DFT results

When dolomite-type B2MgO6Sn is calculated with DFT-HSE06, the computed smallest direct gap is 5.93 eV.

When monoclinic Lu5O12Re2 [C2/m] is calculated with DFT-r2SCAN, the mean atomic volume is 12.5 Å3/atom.

We ran r2SCAN+rVV10 on tetragonal F5KSn [P4/mmm] and found that its mean atomic volume is 17.8 Å3/atom.

We ran DFT-r2SCAN on hexagonal Ba3O9SrTa2 [P63/m] and found that its magnetic moment is 0.00 μ_B/atom.

When tetragonal CsF4Ni [P4/mmm] is calculated with r2SCAN+U, the E_form is -2.33 eV/atom.

We ran DD-r2SCANH on tetragonal lithium aluminum disulfide [I-42d] and found that its computed band gap is 5.55 eV.

When K2Pd3S4 [Fddd] is calculated with r2SCAN+rVV10, the magnetic moment is 0.00 μ_B/atom.

We ran r2SCAN+rVV10 on rhombohedral ordered Hf1.5Zr1.5N4 [R-3m] and found that its computed band gap is 1.09 eV.

When rhombohedral CdHfO6Te [R3] is calculated with r2SCAN+D3, the E_form is -2.06 eV/atom.

We ran G0W0 from r2SCAN, before the exciton on orthorhombic ClH2KS [Pmma] and found that its one-shot GW bandgap before subtracting the exciton binding energy is 7.53 eV.

When chalcopyrite CdGeP2 [I-42d] is calculated with DFT-HSE06, the computed band gap is 1.67 eV. Experiment gives it a band gap of 1.8 eV (0 K).

We ran r2SCAN+U+rVV10 on rhombohedral ordered W0.5Mo0.5Cl3 [R32] and found that its magnetic moment is 0.00 μ_B/atom.